Crystal & Functional & Remark & ΔE of reaction with adsorbates at infinite separation [eV] \\
\hline
the reaction Al(N(CH3)2)3* + RhCl(CO)2* → Al(N(CH3)2)3Cl* + Rh(CO)2* on Al/Rh-terminated RhAl(110) & RPBE//rev-vdW-DF2 & this method puts whole depositions too far uphill & -0.11 \\
RuO* → Ru* + O* on Ru(10$\bar{1}$1) & rev-vdW-DF2 & this method puts whole depositions too far uphill & -0.28 \\
breakdown of MoO(OH)F$_2$ already adsorbed on molybdenum (110) into MoOF$_2$* and OH* & rev-vdW-DF2 & this method puts whole depositions too far uphill & -0.26 \\
SiHOC(CF$_3$)(CHC(CF$_3$)(O))(ads) → SiOC(CF$_3$)(CHC(CF$_3$)(O))(ads) + H(ads) on Rh(111) & optB88-vdW//rev-vdW-DF2 & not checked against measurements & -0.12 \\